{"compound": "rutile TiO2", "space_group": "No. 136", "system": "H_{i}, charge state +1, Cs symmetry", "method": "DFT (r2SCAN)", "remark": "the perfect host has unstable modes in r2SCAN", "bond length H-O (at the defect) [Å]": 0.977, "distance H···O (to the nearest acceptor that the defect's H faces) [Å]": 2.097, "net spin moment [μB]": 0}
{"compound": "monoclinic InGaZnO4", "space_group": "No. 10", "system": "(H_{i}–Al_{Ga}) defect complex, row-type Ga/Zn arrangement, net charge +1, symmetry strictly C1 but almost Cs", "method": "PBEsol at r2SCAN's lattice", "bond length H-O (at the defect) [Å]": 0.986, "distance H···O (to the nearest acceptor that the defect's H faces) [Å]": 2.078, "mean distance from Al to 3 O neighbours (for the defect's Al) [Å]": 1.827}
{"compound": "m-ZrO2", "system": "(H_{i}–Al_{Zr}) defect complex, charge state 0, C1 symmetry", "method": "HSE06 at r2SCAN's lattice", "bond length H-O (at the defect, 72-site cell, one k-point) [Å]": 0.967, "distance H···O (to the nearest acceptor that the defect's H faces, 72-site cell, one k-point) [Å]": 2.147, "mean distance from Al to 3 O neighbours (for the defect's Al, 72-site cell, one k-point) [Å]": 1.908}
{"compound": "α-quartz SiO2", "system": "(H_{i}–V_{Si}) defect complex, charge state +1, C1 symmetry", "method": "DFT (r2SCAN)", "remark": "further local modes may be missing; may depend on the cell's size and k-points", "bond length H-O (at the defect) [Å]": 0.961, "distance H···O (to the nearest acceptor that the defect's H faces) [Å]": 2.122, "bond length O-O (at the defect) [Å]": 1.207, "net spin moment [μB]": 2}
{"compound": "monoclinic Ga2O3", "system": "(H_{i}–Be_{Ga}) defect complex, net charge +1, gallium site of coordination number 4, defect symmetry C1", "method": "DFT (r2SCAN)", "bond length H-O (at the defect) [Å]": 0.971, "distance H···O (to the nearest acceptor that the defect's H faces) [Å]": 2.179, "bond length Be-O (the shortest at the defect) [Å]": 1.585, "net spin moment [μB]": 1}
{"compound": "monoclinic HfZrO4", "space_group": "No. 7", "system": "(H_{i}–Y_{Hf}) defect complex, polar orthorhombic phase, alternating Hf and Zr (001) layers, charge state 0, C1 symmetry", "method": "DFT (r2SCAN)", "bond length H-O (at the defect) [Å]": 0.972, "distance H···O (to the nearest acceptor that the defect's H faces) [Å]": 1.971, "net spin moment [μB]": 0}
{"compound": "m-HfO2", "system": "(H_{i}–S_{O}) defect complex, net charge +1, oxygen site of coordination number 3, defect symmetry C1", "method": "PBEsol at r2SCAN's lattice", "bond length H-O (at the defect) [Å]": 0.993, "distance H···O (to the nearest acceptor that the defect's H faces) [Å]": 1.835}
{"compound": "tetragonal HfSiO4", "space_group": "No. 141", "system": "(H_{i}–Ti_{Hf}) defect complex, charge state +1, C1 symmetry", "method": "PBEsol at r2SCAN's lattice", "bond length H-O (at the defect) [Å]": 1.009, "distance H···O (to the nearest acceptor that the defect's H faces) [Å]": 1.924}
{"compound": "α-Al2O3", "space_group": "R-3c", "system": "Zn on Al's site next to interstitial H, charge 0, C1 symmetry", "method": "PBEsol at r2SCAN's lattice", "bond length H-O (at the defect) [Å]": 1.016, "distance H···O (to the nearest acceptor that the defect's H faces) [Å]": 1.687}
{"compound": "wurtzite ZnO", "space_group": "P63mc", "system": "Ag on Zn's site next to interstitial H, charge 0, Cs symmetry", "method": "DFT (r2SCAN)", "bond length H-O (at the defect) [Å]": 0.981, "net spin moment [μB]": 0}